First-principles data

Within r2SCAN with HSE06 band edges, tantalum substituting for magnesium (Ta_Mg) in MgAl₂O₄ spinel [Fd-3m] (remark: an unsure finite-size correction; such peaks were too low in GaN) is found to have an emission peak if radiative (hole capture at charge +2) of 2.49 eV. Iodine substituting for phosphorus (I_P) in cubic ordered Ga₀.₇₅Al₀.₂₅P [P-43m] (chemically ordered alloy) was studied in r2SCAN with HSE06 band edges (remark: such peaks were too low in GaN), where its emission peak if radiative (hole capture at charge 0) equals 1.37 eV. Within r2SCAN with HSE06 band edges, As on O's site in Zn2SnO4 [P4122] (on the 8d site with 3 Zn + 1 Sn neighbours at a mean 2.04 Å) (remark: a lower state may be missing; such peaks were too low in GaN; this method missed its lab check on levels) is found to have an emission peak if radiative (hole capture at charge -1) of 2.33 eV. Germanium substituting for zinc (Ge_Zn) in cubic ordered Mg₀.₂₅Zn₀.₇₅Se [P-43m] (chemically ordered alloy) was studied in r2SCAN with HSE06 band edges (remark: such peaks were too low in GaN), where its emission peak if radiative (hole capture at charge 0) equals 0.94 eV. Within r2SCAN with HSE06 band edges, interstitial Zn in rhombohedral BaTiO3 [R3m] (remark: a lower state may be missing; such peaks were too low in GaN) is found to have an emission peak if radiative (hole capture at charge +1) of 2.89 eV. Strontium substituting for yttrium (Sr_Y) in yttrium aluminum garnet (Y₃Al₅O₁₂) was studied in r2SCAN with HSE06 band edges + a polaron self-interaction correction (remark: such peaks were too low in GaN; this method missed its lab check on levels), where its emission peak if radiative (electron capture at charge 0) equals 3.63 eV. Within r2SCAN with HSE06 band edges, interstitial Mn in α-Ga2O3 [R-3c] (remark: a lower state may be missing; an unsure finite-size correction; such peaks were too low in GaN) is found to have an emission peak if radiative (electron capture at charge +4) of 1.81 eV. Within r2SCAN+rVV10 with HSE06 band edges, niobium substituting for cadmium (Nb_Cd) in wurtzite CdSe (remark: such peaks were too low in GaN) is found to have an emission peak if radiative (electron capture at charge +2) of 0.63 eV. Gold substituting for zinc (Au_Zn) in zinc-blende ZnS was studied in r2SCAN with HSE06 band edges + a polaron self-interaction correction (remark: such peaks were too low in GaN; this method missed its lab check on levels), where its emission peak if radiative (electron capture at charge 0) equals 1.80 eV. Strontium substituting for aluminum (Sr_Al) in cubic ordered In₀.₂₅Al₀.₇₅P [P-43m] (chemically ordered alloy) was studied in r2SCAN with HSE06 band edges (remark: such peaks were too low in GaN; this method missed its lab check on levels), where its emission peak if radiative (electron capture at charge 0) equals 1.36 eV. Gold substituting for molybdenum (Au_Mo) in 3R-MoS₂ [R3m] was studied in r2SCAN+rVV10 with HSE06 band edges (remark: such peaks were too low in GaN), where its emission peak if radiative (electron capture at charge 0) equals 0.74 eV.